r2SCAN+rVV10 predicts that a single Al adatom on Pt(111) under 3% of biaxial compression (remark: probably depends on the cell's size) has a distance to the nearest Pt atom (at its lowest site) of 2.39 Å, a height above the clean surface's outermost atom (at its lowest site) of 1.94 Å, a Bader charge (at its lowest site) of 1.49 e and a magnitude of its Hirshfeld spin moment (at its lowest site) of 0.00 μB.